DFT results

| Crystal | Space group | System | Theory | Remark | Result | experiment |
|---|---|---|---|---|---|---|
| Na2CdF2Cl2 | P4/mmm, tetragonal | - | DFT-LDA | - | harmonic mean of the directional hole effective masses 0.893 m_0 | - |
| ordered Mg0.6Zn0.4S | I4/mmm, tetragonal | - | r2SCAN meta-GGA | doubtful | harmonic mean of the directional hole effective masses 0.672 m_0 | - |
| Cd6ZnSTe6 | Cm, monoclinic | biaxial ε∥ = -0.5%, (100) plane | DFT (PBE) | - | harmonic mean of the directional hole effective masses 0.162 m_0 | - |
| Mo3WS8 | P-6m2 | - | optB88-vdW | - | harmonic mean of the directional hole effective masses 0.798 m_0 | - |
| ordered Si0.25Ge0.75O2 | C2, monoclinic | uniaxial strain ∥ [010]: +2% | DFT (PBEsol) | - | harmonic mean of the directional hole effective masses 2.768 m_0; strain energy Es 0.377 meV per atom; applied uniaxial stress (σ > 0 for tension) 0.704 GPa | - |
| SnO | Pmn21, orthorhombic | biaxial ε∥ = -3%, (010) plane | DFT-LDA | - | harmonic mean of the directional hole effective masses 0.819 m_0; strain energy Es 9.402 meV per atom; mean in-plane normal stress in the tension-positive convention -3.057 GPa | - |
| YScGaN3 | P3m1, trigonal | (0001) biaxial strain, ε∥ = +1.5%, ε⊥ = 0 | DFT (PBE) | - | harmonic mean of the directional hole effective masses 0.585 m_0; strain energy Es 7.139 meV per atom; mean in-plane normal stress in the tension-positive convention 6.325 GPa | - |
| ordered Hf0.75Ti0.25Se2 | Pmm2, orthorhombic | - | r2SCAN+D3(BJ) | doubtful: it relaxed to a cell whose proportions differ from the given one's by over 8% | harmonic mean of the directional hole effective masses 0.302 m_0 | - |
| rock-salt AgBr | Fm-3m | -0.5% biaxial strain in the (111) plane | DFT (PBEsol) | doubtful | harmonic mean of the directional hole effective masses 0.493 m_0 | unstrained AgBr (Fm-3m): hole mass 0.79 m_e (single crystal, polaron mass; one of two values from band anisotropy, cyclotron resonance) |
| ScIn4Al3N8 | Pm | on the lattice of ScGa4Al3N8 | mBJ | - | harmonic mean of the directional hole effective masses 0.939 m_0 | - |
| WMoSSe3 | P3m1 | +1% uniaxial strain along [11-20] | PBE+D3(BJ) | - | harmonic mean of the directional hole effective masses 0.808 m_0; strain energy Es 1.116 meV per atom; applied uniaxial stress (σ > 0 for tension) 1.901 GPa | - |
| ScCu3Se3 | R-3, rhombohedral | 5 GPa | r2SCAN meta-GGA | - | harmonic mean of the directional hole effective masses 0.326 m_0 | - |